First-principles data

r2SCAN meta-GGA run on Zr₁₀ON₁₀ (P3m1) finished: formation energy = -2.01 eV per atom
r2SCAN meta-GGA run on SrCaTiO₄ (P4/nmm) finished: formation energy = -3.36 eV per atom
HSE06 hybrid DFT run on TiTa₂V₂O₁₀ (P4̄2₁m) finished: formation energy = -2.96 eV per atom
r2SCAN+rVV10 run on ordered CsI₀.₁Cl₀.₉ (P4/mmm) finished: formation energy = -2.28 eV per atom
r2SCAN+rVV10 run on TaNb2Sn (P4/nmm) finished: formation energy = -0.01 eV per atom
r2SCAN+U+rVV10 run on VWO₅ (C2/m) finished: formation energy = -2.26 eV per atom
r2SCAN meta-GGA run on Hf₁₅Ti₄₇TaSi (Pm) finished: formation energy = 0.01 eV per atom
r2SCAN meta-GGA run on TcC (P6̄m2) finished: formation energy = 0.06 eV per atom
r2SCAN meta-GGA run on ZrCu₂As₂ (P3̄m1) finished: formation energy = -0.59 eV per atom
r2SCAN meta-GGA run on Ni₃PdSi₄ (P2₁/m) finished: formation energy = -0.46 eV per atom
r2SCAN meta-GGA run on Pt₃PbGe₂ (Cmcm) finished: formation energy = -0.41 eV per atom
r2SCAN+rVV10 run on chalcopyrite CuGaSe₂ (I4̄2d) finished: formation energy = -0.56 eV per atom; vs lab value: formation enthalpy -316.6 kJ/mol
r2SCAN meta-GGA run on rambergite (MnS) finished: formation energy = -1.12 eV per atom; vs lab value: MnS (α, Fm-3m): formation enthalpy -51.2 kcal/mol (298 K)
r2SCAN meta-GGA run on Mg₈Hg₄Ti₈O₁₁ (P3̄m1) finished: formation energy = -2.08 eV per atom
r2SCAN meta-GGA run on Hf3Au2N2 (Pmmn) finished: formation energy = -1.25 eV per atom
r2SCAN meta-GGA run on beta-La finished: formation energy = 0.01 eV per atom